Computed values

bare TiN(100), reaction [C4H7O]* + Ru(tmm)(CO)3 → [C4H7O]Ru(tmm)(CO)2* + CO (Ru(tmm)(CO)3 = tricarbonyl(trimethylenemethane)ruthenium) at a full inhibitor layer of butanal (bound by butanal → C4H7O* + ½ H2; 5.6 per nm²), 1.78 nm² cell, gas at 10 Pa; transition-state theory on r2SCAN+rVV10 (remark: not checked against measurements; an unconfirmed saddle; with estimated vibrations); decadic logarithm of the reverse reaction rate constant, k in s⁻¹, at 250 °C: 9.2; log10 of the reactive uptake coefficient at 250 °C: -29.9
clean W(110) surface, reaction C2H5O* + H2O → EtOH + OH* at a full inhibitor layer of ethanol (bound by EtOH → C2H5O* + ½ H2; 6.7 per nm²), 1.48 nm² supercell, gas pressure 10 Pa; transition-state theory on rev-vdW-DF2//r2SCAN+rVV10 (remark: r2SCAN+rVV10 missed its lab check on layers' densities and losses); decadic logarithm of the reverse reaction rate constant, k in s⁻¹, at 250 °C: 13.0; log10 of the reactive uptake coefficient at 250 °C: -1.2
clean Ru(0001) surface, reaction [C2H2O2]H* + RuO4 → [C2H2O2]ORuO2(OH)* at a full inhibitor layer of acetic acid (bound by AcOH → C2H3O2* + ½ H2; 7.6 per nm²), 1.57 nm² supercell, gas pressure 10 Pa; transition-state theory on rev-vdW-DF2//r2SCAN+rVV10 (remark: not checked against measurements; each molecule is taken to wait as the bound ion; from a constrained structure, not a true saddle; with estimated vibrations); decadic logarithm of the reverse reaction rate constant, k in s⁻¹, at 250 °C: 2.0
OH-terminated amorphous HfO2 (6.7 OH nm⁻²), reaction [C6H13S]* + HfCl4 → Cl* + [C6H13S]HfCl3 at a full inhibitor layer of hexanethiol (bound by HexSH + OH* → C6H13S* + H2O; 4.2 per nm²), 1.19 nm² supercell, gas pressure 10 Pa; transition-state theory on HSE06-D3(BJ)//r2SCAN+rVV10 (remark: not checked against measurements; from a constrained structure, not a true saddle; in the adsorbed product the ligand only bridges to the surface; one patch of a glass that a learned potential made; other bonds change too; the top may be a constrained point on the way into the layer; with estimated vibrations); decadic logarithm of the reverse reaction rate constant, k in s⁻¹, at 250 °C: 4.9
amorphous Al2O3 with 7.2 F per nm², reaction F* + HfCl4 → Cl* + HfFCl3, 1.11 nm² cell, gas at 10 Pa; transition-state theory on optB88-vdW//r2SCAN+rVV10 (remark: r2SCAN+rVV10 missed its lab check on sticking probabilities; a higher saddle may lie on the way; a lower path may exist; one patch of a glass that a learned potential made; other bonds change too; the saddle may be that of another motion; the slab has a lower form; with estimated vibrations); decadic logarithm of the reverse reaction rate constant, k in s⁻¹, at 250 °C: 4.6; log10 of the reactive uptake coefficient at 250 °C: -0.3